Simulation summary

Calculations on H2O adsorbed on (CH3)3CN-precovered Mo(110) with 2.9 (CH3)3CN per nm² (lateral cell area: 1.75 nm²) with rev-vdW-DF2 (remark: this method missed its lab check on clean surfaces; the clean surface's cell may differ in width) yield a change in adsorption energy from the clean surface (positive if weaker) of 0.19 eV. With rev-vdW-DF2, we obtain for SiH2I2 on CoSi(100), Co/Si-terminated, precovered with EtCp at 1.9 nm⁻² (lateral cell area: 1.56 nm²) (remark: this method missed its lab check on clean surfaces; it may split as it lands; an adsorbate has partly split; an adsorbed state may be short-lived; the clean surface's cell may differ in width) a change in adsorption energy from the clean surface (positive if weaker) of 0.14 eV. Calculations on the CH3OH adsorbate on Ir(111) precovered with acetylacetonate (acac) at an areal density of 1.9 nm⁻² (1.61 nm² cell, acac: acetylacetonate) with optB88-vdW//rev-vdW-DF2 (remark: the same calculation in rev-vdW-DF2 missed its lab check on clean surfaces; the clean surface's cell may differ in width) yield a change in adsorption energy from the clean surface (positive if weaker) of -0.13 eV. With r2SCAN+rVV10//rev-vdW-DF2, we obtain for SiH adsorbed on O-precovered (5.9 nm⁻²) Si-terminated Mo3Si(110) (lateral cell area: 1.35 nm²) (remark: the same calculation in rev-vdW-DF2 missed its lab check on clean surfaces; an adsorbed state may be short-lived) a change in adsorption energy from the clean surface (positive if weaker) of 0.06 eV.